Simulation summary

Formula  Symmetry  Case  experiment  Functional  Remark  Result
Sc₁₀Ge₃Te₃  P6̄2m, #189  Sc_Te (q = 0) defect, 32-atom cell  -  vdW-DF3-opt2  -  N(E) within ~0.4 eV of EF 0.934 states/eV per atom
ordered MgHf₀.₇₅Zr₀.₂₅RhGa  P4̄3m, #215  -  -  PET-OMat-S (machine-learned potential)  -  speed of sound (shear waves, polycrystal) 2.204 km/s; Debye temperature derived from elastic moduli 285.9 K
CaGaI₃  C2/m, #12  (110)-oriented surface, 12.9 Å film  -  DFT (LDA)  doubtful: it includes the strain energy of another functional's geometry  E_surf 0.24 J/m²
ordered Sr₀.₅Ca₀.₅SnO₃  Pmn2₁, #31  Ge_Sn defect, 1 in 8  -  hybrid DFT (HSE06)  -  calculated largest Eg near the Fermi energy 3.710 eV; calculated energy separation between the highest filled and lowest empty states 3.710 eV
La4Pt3Cu  Pmm2  neutral Cu interstitial, 32-atom cell, from the pure elements  -  PET-MAD-S 1.6 (machine-learned potential)  -  formation energy 0.74 eV
Cu₂ZnSiS₄  Pmn2₁, #31  Ge_Si defect, 1 in 4  undoped Cu2ZnSiS4 (wurtz-stannite, Pmn21): band gap = 2.97 eV (300 K, indirect)  GW (G0W0 from HSE06)  -  calculated largest Eg near the Fermi energy 2.428 eV; calculated energy separation between the highest filled and lowest empty states 2.428 eV
TiNbSb  I4mm, #107  -  -  PET-MAD-S 1.6 (machine-learned potential)  -  Voigt–Reuss–Hill shear modulus 73.36 GPa; polycrystalline Young's modulus (Hill) 186.8 GPa; C11 232.0 GPa; C12 115.7 GPa; C13 64.92 GPa; C33 279.9 GPa
ordered In₀.₈Al₀.₂As₀.₆Sb₀.₄  R3m, #160  -  -  PET-OMat-S (machine-learned potential)  -  volume per atom 31.1 Å^3/atom
MgLaZn₂In  I4̄m2, #119  Pb_In defect, 1 in 5  -  DFT (PBEsol)  -  N(E) within ~0.4 eV of EF 0.516 states/eV per atom
ordered Ga₀.₁₂₅Al₀.₈₇₅As₀.₅Sb₀.₅  R3m, #160  Sn_Sb defect (site 2 of 4), 1 in 12  -  hybrid DFT (HSE06)  -  calculated largest Eg near the Fermi energy 0.567 eV; calculated energy separation between the highest filled and lowest empty states 0.000 eV
Ba₂MgO₃  C2/c, #15  (001)-oriented surface, 12.5 Å film  -  WC  doubtful: it includes the strain energy of another functional's geometry  E_surf 0.88 J/m²
MgF₂  -  (110)-oriented film, about 10 Å thick  -  hybrid DFT (HSE06)  -  electron affinity 2.35 eV
LaPdAl₂Ge  C2, #5  -  -  DFT (r2SCAN)  -  volume per atom 19.7 Å^3/atom
HfMo₂Ga₂  P4/mbm, #127  -  -  optB88-vdW  -  N(E) within ~0.2 eV of EF 0.400 states/eV per atom
Zr₃TaS₈  R3̄m, #166  Bi_Ta defect, 1 in 4  -  HSE06+D3(BJ)  -  N(E) within ~0.4 eV of EF 0.188 states/eV per atom
SrPt₄In  F4̄3m, #216  -  -  hybrid DFT (HSE06)  -  N(E) within ~0.4 eV of EF 0.278 states/eV per atom